First-principles data

Q: What does TASK on r2SCAN geometries give for GaN (P63mc) with Te on 2.08% of the N sites (9.2×10²⁰ cm⁻³) (periodic array of neutral dopants, at the undoped r2SCAN lattice, no spin-orbit coupling) (remark: not checked against measurements)?
A: The computed forbidden energy gap of the dopant-free host is 2.979 eV.

Q: What does ωB97M-V//ωB97X-D3(BJ) give for gaseous SnCl3(PMe3) (name: trichloro(trimethylphosphine)tin) (remark: not checked against measurements)?
A: The electron affinity E(optimized neutral) − E(optimized anion) is 3.31 eV.

Task: estimate the r2SCAN ΔSCF result for a native zinc interstitial next to a substitutional copper impurity at the zinc site in ZnO (zinc oxide) (charge +1, atom: O with 1 Cu at 1.84 Å and 4 Zn at 2.03 to 2.24 Å, 1.8 Å from the defect) (remark: such values missed their lab check).
Answer: O 1s BE shift vs. pristine crystal 0.91 eV, initial-state O 1s binding-energy shift with respect to the pristine crystal 1.10 eV and core-hole screening component of the oxygen 1s XPS chemical shift vs. the defect-free crystal -0.19 eV

Q: What does r²SCAN give for a substitutional lead impurity at the germanium site in zinc-blende Ge<sub>0.5</sub>Si<sub>0.5</sub>?
A: The Bader charge on Pb for defect charge state q = 0 is -0.13 e.

Task: estimate the r²SCAN result for polar orthorhombic Hf<sub>0.25</sub>Zr<sub>0.75</sub>O<sub>2</sub> (S.G. 29, Pca21), 1.56% O site vacancies, uncompensated (no applied stress, random alloy modelled by one Zr<sub>24</sub>Hf<sub>8</sub>O<sub>63</sub> SQS, single-domain, axis convention: 1 the longest axis, 3 parallel to P on the fluorite-referenced branch) (remark: not checked against measurements).
Answer: piezoelectric stress coefficient e<sub>33</sub> -1.60 C m⁻², piezoelectric stress coefficient e<sub>31</sub> -1.78 C m⁻², piezoelectric stress coefficient e<sub>32</sub> -1.74 C m⁻², piezoelectric stress coefficient e<sub>15</sub> -0.27 C m⁻² and piezoelectric stress coefficient e<sub>24</sub> 0.70 C m⁻²

Task: estimate the HSE06 on r2SCAN geometries result for an In atom (bonded to 5 O; 3.65 Å from the defect) at an O vacancy (charge +2; the missing O was bonded to 3 In; nearest metals In at 2.1 Å, In at 2.1 Å, In at 2.3 Å, In at 3.5 Å and In at 3.6 Å) in amorphous In<sub>2</sub>O<sub>3</sub> (remark: such values missed their lab check, which had only other elements; a learned potential made the glass; includes a lasting rearrangement of the glass).
Answer: ¹¹⁵In quadrupolar coupling constant C_Q -278 MHz

Task: estimate the transition-state theory on HSE06-D3(BJ)//r2SCAN+rVV10 result for Mo(C6H6)2 adsorbed on amorphous HfO<sub>2</sub> with 6.7 OH/nm² (in-plane cell area 1.19 nm², pressure of the gas 10 Pa) (remark: not checked against measurements; a structure isn't fully relaxed; one patch of a glass that a learned potential made).
Answer: common logarithm of the fraction of sites occupied by the intact molecule at equilibrium at 250 °C, disregarding reactions -0.4

Task: estimate the RPBE on r2SCAN+rVV10 geometries result for one In atom on free-standing monolayer 1H-MoS2 with O in place of one S of the upper face (remark: not checked against measurements).
Answer: penetration barrier from above, relative to the landing site 7.29 eV and penetration barrier from below, relative to the landing site 7.06 eV

Q: What does ωB97M-V/SMD//B3LYP-D4 give for the aqueous cleavage of the Nb-N bond of NbO(OH)2-NHNbO(OH)2 (a cluster model of the oxidised surface of a nitride of Nb) by water (3 further explicit waters, in pure water, hydrolysis) (remark: this method missed its lab check; the metal has fewer neighbors than in many solids, so may react far more easily than its film; the metal may hold too few waters; ωB97M-V's barriers on metals are below measured ones; forms with a further bridge, which can be much lower, were left out)?
A: The largest free energy barrier at 25 °C measured from the reactants or any preceding minimum is 24.0 kJ mol⁻¹ and the log10 of the pseudo-first-order Eyring rate constant per bond in s⁻¹ at 25 °C in pure water is 8.6.

Task: estimate the LAK + Landauer transport result for the Σ21 (541)[-111] symmetric tilt grain boundary in fcc Cu (remark: the same calculation in r2SCAN missed its lab check).
Answer: specific resistance 0.118 fΩ m², mean probability of electron backscattering at the interface 12.0 % and G/A (Landauer) 1.021 ×10¹⁵ S/m²

Q: What does transition-state theory on r2SCAN+rVV10 give for the Mo adatom on pseudomorphic 2 ML Ru/Ir(111) (remark: not checked against measurements; the program warned about an electronic state; the added element's arrangement is assumed)?
A: The per-path rate constant for hopping in the lowest-barrier direction at 25 °C is 480 s⁻¹, the per-path rate constant for hopping in the lowest-barrier direction at 100 °C is 44000 s⁻¹, the per-path rate constant for hopping in the lowest-barrier direction at 250 °C is 7.7e+06 s⁻¹ and the per-path rate constant for hopping in the lowest-barrier direction at 400 °C is 1.4e+08 s⁻¹.

Task: estimate the HSE06 result for the oxygen vacancy in theta-Al<sub>2</sub>O<sub>3</sub> (ground-state structure at each charge state q) (remark: the supercell may bias an open shell's anisotropy; not checked against measurements).
Answer: minimum eigenvalue of the elastic dipole tensor P(q = -1), electron chemical potential at the VBM (positive for a defect that expands the host) -2.9 eV, intermediate principal value of the elastic dipole tensor (positive = expansive) for charge state -1, Fermi level at the VBM 1.6 eV and largest principal value of the elastic dipole tensor in charge state -1 with the Fermi level at the VBM (positive for lattice expansion) 5.4 eV

Q: What does ωB97M-V//r2SCAN+rVV10 with a CCSD(T) cluster correction give for the etch step (*O)3SiF + HF(g) → (*O)2SiF2 + *OH (HF breaking the Si-O back bond, with a neighbouring group of the surface as the proton's relay) on amorphous SiO<sub>2</sub> with an OH coverage of 4.1 nm⁻² (initial bond lengths at one Si site: Si–F 1.59 Å, Si–O 1.60, 1.63, 1.63 Å, cell area 1.45 nm²) (remark: r2SCAN+rVV10 missed its lab check on barriers; one patch of a glass that a learned potential made; one site of one small amorphous model; the reference surface relaxed to a lower form; the surface is metastable, as it has a lower form)?
A: The barrier height measured from the adsorbed state is 1.79 eV, the transition-state energy vs. reactants at infinite separation is 1.19 eV and the reverse barrier is 2.63 eV.

Task: estimate the vdW-DF2 result for Co(CO)<sub>3</sub>(NO) adsorbed on the bare (111) facet of Rh (coverage 1.01 per nm², reacted: split into CoC2NO3 (on Rh) and CO (on Rh), 1 Co-C bond opened) (remark: the same calculation in r2SCAN+rVV10 missed its lab check; other products may be lower).
Answer: energy change on reactive adsorption of the gas-phase molecule (negative if exothermic) -2.29 eV

Task: estimate the RPBE//rev-vdW-DF2 result for the reaction Co(cyclo[C(CHCH3)CHCHCHCH])(EtCp)* → Co(EtCp)* + cyclo[C(CHCH3)CHCHCHCH]* on Si-terminated CoSi2(111) (remark: the saddle is mainly another motion than the bond's breaking).
Answer: E<sub>TS</sub> − E<sub>IS</sub>, with the adsorbed reactant as initial state 2.02 eV

Q: What does r2SCAN + Boltzmann transport with a constant mean free path give for kotulskite (PdTe) (cell and coordinates from the r²SCAN meta-GGA) (remark: not checked against measurements)?
A: The transverse ordinary magnetoresistance Δρ/ρ<sub>0</sub> (three-axis mean, B × mean free path = 100 T·nm) is 2.6 %, the transverse ordinary magnetoresistance Δρ/ρ<sub>0</sub> (three-axis mean, B × mean free path = 1000 T·nm) is 50 %, the orbital Δρ/ρ (B ∥ I, three-axis average, Bℓ = 100 T nm) is 1.6 % and the orbital Δρ/ρ (B ∥ I, three-axis average, Bℓ = 1000 T nm) is 25 %.

Task: estimate the r²SCAN result for the 24 Zn atoms in low-density amorphous InGaZnO<sub>4</sub> (5.24 g/cm³) (pristine structure from quench run 7) (remark: not checked against measurements; a learned potential made the glass).
Answer: initial-state Zn 1s core-electron binding energy (CEBE) relative to the mean of all Zn atoms, averaged across the 23 with bonds to 4 O 0.01 eV

Task: estimate the scalar-relativistic r2SCAN result for the neon–cobalt neutral-atom pair in isolation (pair potential normalized to the Coulomb repulsion of the bare nuclei, lowest electronic state obtained) (remark: not checked against measurements).
Answer: screening function φ(0.15 Å) 0.358, screening function φ(0.2 Å) 0.271, screening function φ(0.25 Å) 0.212, screening function φ(0.3 Å) 0.172, screening function φ(0.35 Å) 0.137 and screening function φ(0.4 Å) 0.107

Q: What does B2GP-PLYP-D3(BJ)//ωB97X-D3(BJ) give for gaseous ZnEt2(AsH3) (name: (arsine)diethylzinc) (remark: not checked against measurements; the ion is at best metastable)?
A: The electron affinity E(optimized neutral) − E(optimized anion) is -0.31 eV and the first VDE of the corresponding monoanion is 1.08 eV.

Task: estimate the r²SCAN result for interstitial F in diamond-cubic Ge [Fd-3m] (in its lowest form at each charge).
Answer: minimum eigenvalue of the elastic dipole tensor P(q = +1), electron chemical potential at the VBM (positive for a defect that expands the host) 4.6 eV, intermediate principal value of the elastic dipole tensor (positive = expansive) for charge state +1, Fermi level at the VBM 4.7 eV and largest principal value of the elastic dipole tensor in charge state +1 with the Fermi level at the VBM (positive for lattice expansion) 15.5 eV

Task: estimate the HSE06 result for a substitutional copper impurity at the carbon site in 3C-SiC.
Answer: d<sub>min</sub>(Cu–C), q = +3 2.12 Å, displacement of Cu from the lattice site in charge state +3 1.36 Å, d<sub>min</sub>(Cu–Si), q = +2 2.17 Å, displacement of Cu from the lattice site in charge state +2 0.21 Å, d<sub>min</sub>(Cu–Si), q = +1 2.12 Å and displacement of Cu from the lattice site in charge state +1 0.26 Å

Task: estimate the PBE0-D3(BJ)//ωB97X-D3(BJ) result for gaseous CrS (name: chromium monosulfide) (remark: not checked against measurements).
Answer: ionization energy without geometry relaxation 7.71 eV, AIE 7.71 eV, vertical electron affinity (VEA) 1.66 eV, electron affinity E(optimized neutral) − E(optimized anion) 1.66 eV and first VDE of the corresponding monoanion 1.67 eV

Task: estimate the HSE06+D3(BJ) result for an O dangling bond (backed by one Hf) near the interface of amorphous HfO2 on monolayer WS2 (2.0 Å into the amorphous HfO2 from interface 1) (remark: one site in one model; this method missed its lab check).
Answer: Fermi level at the +1/-1 charge-state crossover, relative to the monolayer WS<sub>2</sub> VBM 0.44 eV

Task: estimate the r2SCAN+rVV10 result for one triplet O2 molecule in a-HfSiO<sub>4</sub> (at one cell's bottleneck, in a ring of 1 Hf, 5 Si and 6 O atoms, centred 1.89 Å from the nearest atom of the undisturbed glass, closest contact O to O 2.37 Å, at the transition state) (remark: a learned potential made the glass; the search can miss sites where the gas takes an electron or reacts).
Answer: harmonic vibrational frequency of the guest's highest mode with the glass atoms frozen 1590 cm^-1, 2nd highest harmonic eigenfrequency of the guest with the glass immobilised 330 cm^-1, harmonic vibrational frequency of the guest's 3rd highest mode with the glass atoms frozen 300 cm^-1, 4th highest harmonic vibrational wavenumber of the guest in the rigid glass 170 cm^-1 and 5th highest harmonic vibrational wavenumber of the guest in the rigid glass 150 cm^-1

Q: What does GGA-PBEsol give for a single Ru adatom on 1L-WSe<sub>2</sub> (remark: the same calculation in r2SCAN+rVV10 missed its lab check on barriers)?
A: The hopping diffusion barrier E<sub>hop</sub> along the lowest-barrier direction is 1.203 eV.

Task: estimate the r2SCAN on r2SCAN+rVV10 geometries result for a surface Ta atom (bonded to 3 N, and to N and F of the adsorbate; 0.3 Å above the adsorbate-free surface's top heavy atom) beside reacted NF3 (split into N (on Ta) and 3 × F (on Ta)) on TaN(100) (cubic, clean, distorted) (adsorbate coverage of 0.65 per nm²) (remark: the thin slab distorts; the surface is metastable, as it has a lower form; other products may be lower).
Answer: atoms-in-molecules (AIM) charge on Ta in the ground state 2.49 e and QTAIM charge of Ta in the presence of the core hole, including the hole's charge 2.13 e

Task: estimate the r2SCAN+rVV10 result for free-standing monolayer 1H-MoS<sub>2</sub> with three empty S columns encircling one ring and one adsorbed Na atom (at its final position after adsorption) (remark: this method missed its lab check).
Answer: absolute out-of-plane displacement from the sheet mid-plane 2.82 Å

Q: What does rev-vdW-DF2 give for solid Cu(tfac)2 (molecular crystal, space group P-1, 1 formula unit per primitive cell) (remark: this method missed its lab check on differences between like compounds)?
A: The ΔE<sub>ZPE</sub> (gas minus crystal) is -4.5 kJ mol⁻¹.

Task: estimate the r2SCAN-D4//ωB97X-D3(BJ) result for the gas-phase dissociative ionization e⁻ + TiCl4(PMe3) → TiCl4 + PMe3⁺ + 2 e⁻ (remark: not checked against measurements).
Answer: thermochemical reaction threshold ΔE(0 K) 8.34 eV

Q: What does DD-PBE0 give for interstitial O<sub>2</sub> in a-InGaZnO with In:Ga:Zn = 2:1:1 (void-adjacent site, q = 0 geometry: triplet O<sub>2</sub>, d(O–Zn) = 2.43 Å, no metal bond on the second O) (remark: a learned potential made the glass; not checked against measurements, and a related check on crystals missed; one site in one model)?
A: The correlation energy U including structural relaxation is -0.72 eV.

Task: estimate the RPBE//rev-vdW-DF2 result for scission of surface-bound CH<sub>2</sub>NCH<sub>2</sub> into surface-bound CH<sub>2</sub>N and CH<sub>2</sub> on the N/Ti termination of TiN(100).
Answer: E<sub>TS</sub> − E<sub>IS</sub>, with the adsorbed reactant as initial state 1.74 eV

Task: estimate the rev-vdW-DF2 result for a single titanium solute atom on a substitutional site 2.3 Å below the (111) surface of platinum.
Answer: signed vertical distance of Ti above the clean slab's top atoms -2.20 Å, distance of Ti from the ideal lattice position 0.10 Å, shortest Ti–Pt distance 2.69 Å, net Bader charge of Ti 1.58 e and maximum displacement of the host atoms 0.09 Å